Computed values

reaction Mo((CH3)3CN)2Cl2* + AlH3* → Mo((CH3)3CN)2Cl* + AlH3Cl* on Mo(110) / rev-vdW-DF2 (remark: a lower path, on which other bonds change too, may exist; the barrier may be far too high, as the path may not begin at the reactant's lowest pose) / length of the breaking Mo-Cl bond in the transition state: 3.09 Å / Cl···Al distance in the TS geometry (bond making): 2.62 Å / ν‡ (magnitude of the imaginary frequency, fixed slab): 105 1/cm / net Bader charge of the adsorbate at the transition state: -2.10 e / ZPE difference between transition state and initial state: -0.02 eV